DFT results

When Al(CH3)2Cl2* → Al(CH3)2Cl* + Cl* on Al/Ni-terminated NiAl(110) is calculated with rev-vdW-DF2 (remark: this method missed its lab check), the activation barrier from the adsorbed reactant is 0.34 eV.

When the reaction SiH4* → SiH3* + H* on Si-terminated TiSi(210) (axes b < c < a) is calculated with r²SCAN+rVV10//rev-vdW-DF2 (remark: the same calculation in rev-vdW-DF2 missed its lab check), the activation barrier from the adsorbed reactant is 0.32 eV and the energy of the transition state relative to the gas-phase reactant is -0.87 eV.

We ran r²SCAN+rVV10//rev-vdW-DF2 on the reaction Ru(MeCp)2* → Ru(MeCp)* + (MeCp)* on Ru(0001) (remark: the same calculation in rev-vdW-DF2 missed its lab check; the saddle is mainly another motion than the bond's breaking) and found that its activation barrier from the adsorbed reactant is 1.26 eV and its energy of the transition state relative to the gas-phase reactant is -0.37 eV.

When the loss of one Cl atom from adsorbed MoCl2 to the Mo(111) surface, leaving MoCl* and Cl* is calculated with RPBE//rev-vdW-DF2, the activation barrier from the adsorbed reactant is 0.34 eV.

When Ta(NH2)Br* dissociation into TaBr* + NH2* on the nitrogen-terminated (10-11) surface of ε-TaN is calculated with optB88-vdW//rev-vdW-DF2 (remark: the same calculation in rev-vdW-DF2 missed its lab check), the activation barrier from the adsorbed reactant is 0.67 eV.

When the reaction SiHCl2* → SiCl2* + H* on Ni/Si-terminated NiSi(111) is calculated with optB88-vdW//rev-vdW-DF2 (remark: the same calculation in rev-vdW-DF2 missed its lab check), the activation barrier from the adsorbed reactant is 0.44 eV.

We ran optB88-vdW//rev-vdW-DF2 on the reaction Ti(N(CH3)2)2(NH)* → Ti(N(CH3)2)2* + NH* on N/Ti-terminated TiN(100) (remark: the same calculation in rev-vdW-DF2 missed its lab check) and found that its activation barrier from the adsorbed reactant is 2.54 eV.

We ran RPBE//rev-vdW-DF2 on the loss of one Cl atom from adsorbed Al(CH3)2Cl to the Cu(111) surface, leaving Al(CH3)2* and Cl* and found that its activation barrier from the adsorbed reactant is 0.27 eV and its energy of the transition state relative to the gas-phase reactant is 0.27 eV.

When the H-elimination step cyclo[CH2CH2CH2CH2CH2CH]* → cyclo[CH2CH2CH2CH2CHCH]* + H* on an Ir(211) slab is calculated with RPBE//rev-vdW-DF2, the activation barrier from the adsorbed reactant is 0.50 eV.

When the reaction CH3CNHC* → CH3CNC* + H* on Rh(111) is calculated with RPBE//rev-vdW-DF2, the activation barrier from the adsorbed reactant is 1.52 eV.

When the surface reaction CH3N(CH)CH2CN(CH)CH3_ads → CH3N(CH)CCH2_ads + CH3NCH_ads at the Al/Co-terminated (110) surface of CoAl is calculated with r²SCAN+rVV10//rev-vdW-DF2 (remark: the same calculation in rev-vdW-DF2 missed its lab check; the slab's lower magnetic state isn't used), the activation barrier from the adsorbed reactant is 0.44 eV.

When the TiSi2(131) surface step SiF2I(ad) → SiF2(ad) + I(ad) (Strukturbericht C54, Si/Ti-terminated, cell edges a < b < c) is calculated with RPBE//rev-vdW-DF2, the activation barrier from the adsorbed reactant is 0.04 eV.

When H atom transfer from adsorbed SiHOCH3 to the Si-terminated NbSi2(10-12) surface, leaving SiOCH3* is calculated with RPBE//rev-vdW-DF2 (remark: the surface itself rearranges), the activation barrier from the adsorbed reactant is 0.01 eV.

We ran rev-vdW-DF2 on the surface reaction SiClCH2CHCH2_ads → CH2CHCH2_ads + SiCl_ads at the Co/Si-terminated (100) surface of CoSi (remark: this method missed its lab check) and found that its activation barrier from the adsorbed reactant is 0.94 eV.

We ran rev-vdW-DF2 on the reaction CH3C(CH)CH2* → CH3C(C)CH2* + H* on Al-terminated Al3Ta(110) (remark: this method missed its lab check) and found that its activation barrier from the adsorbed reactant is 0.79 eV.

We ran rev-vdW-DF2 on the reaction Zr(CH3)* → Zr* + CH3* on Si-terminated ZrSi2(021) (axes c < a < b) (remark: this method missed its lab check; an earlier saddle may be higher) and found that its activation barrier from the adsorbed reactant is 0.17 eV.

We ran RPBE//rev-vdW-DF2 on CH3CH2C* → CH3CHC* + H* on Ru/Si-terminated RuSi(110) with the CsCl structure and found that its activation barrier from the adsorbed reactant is 0.51 eV.

We ran rev-vdW-DF2 on the reaction Co(EtCp)* → Co(cyclo[C(CHCH3)CHCHCHCH])* + H* on Co(0001) (remark: this method missed its lab check; the barrier may be too low, as DFT didn't follow the whole path) and found that its activation barrier from the adsorbed reactant is 0.89 eV.

We ran rev-vdW-DF2 on the elementary step *PH → *H + *P on the Al/Ir-terminated (110) surface of IrAl (remark: this method missed its lab check; the saddle is mainly another motion than the bond's breaking) and found that its activation barrier from the adsorbed reactant is 0.51 eV.

We ran rev-vdW-DF2 on Br atom transfer from adsorbed SiBrI to the Si-terminated TaSi2(10-12) surface, leaving SiI* (remark: this method missed its lab check) and found that its activation barrier from the adsorbed reactant is 0.19 eV.

When the reaction SiH3F* → SiH2F* + H* on Si-terminated NiSi2(111) is calculated with r²SCAN+rVV10//rev-vdW-DF2 (remark: the same calculation in rev-vdW-DF2 missed its lab check), the activation barrier from the adsorbed reactant is 0.69 eV and the energy of the transition state relative to the gas-phase reactant is 0.44 eV.

When F loss from adsorbed Mo(NH)F5 to give Mo(NH)F4* and F* on β-Mo2N(001) with Mo/N termination is calculated with rev-vdW-DF2 (remark: this method missed its lab check), the activation barrier from the adsorbed reactant is 0.28 eV.

We ran rev-vdW-DF2 on SiF3I_ad → SiF3_ad + I_ad on PtSi (011) (Si-terminated, axes b < a < c) (remark: this method missed its lab check) and found that its activation barrier from the adsorbed reactant is 0.31 eV and its energy of the transition state relative to the gas-phase reactant is -0.03 eV.

We ran rev-vdW-DF2 on the reaction Ti(CH3)Cl2* → TiCl2* + CH3* on Al-terminated γ-TiAl(110) (remark: this method missed its lab check; the saddle has no imaginary mode on a rigid slab; the saddle is mainly another motion than the bond's breaking) and found that its activation barrier from the adsorbed reactant is 0.67 eV.